Computed values

PW91 gives TaNb3N4 [P-6m2] (-0.75% uniaxial strain along [0001]) a DOS within ~0.2 eV of E_F of 0.097 states/eV per atom.

WC gives Bi2O2Te [I4/mmm] a DOS within ~0.2 eV of E_F of 0.046 states/eV per atom.

PBEsol predicts that CSiTiW [R3m, rhombohedral] has a DOS within ~0.2 eV of E_F of 0.746 states/eV per atom and an average v_F of 3.910 10⁵ m/s.

PBEsol gives Ca2TiMnBi4 [P-4m2] (remark: doubtful) a DOS within ~0.2 eV of E_F of 0.581 states/eV per atom, a degree of spin polarisation around E_F of -54.13 % and a highest spin magnetic moment among all atomic sites of 3.485 μ_B.